HfPtSe2Te2 in P3m1 / rev-vdW-DF2 / density of electronic states g(E) within roughly 0.4 eV on either side of the Fermi level 0.212 states/eV per atom
fluorite-type Al2Cu, neutral aluminum monovacancy (V_Al), 24 atoms per supercell / PBEsol / density of electronic states g(E) within roughly 0.4 eV on either side of the Fermi level 0.331 states/eV per atom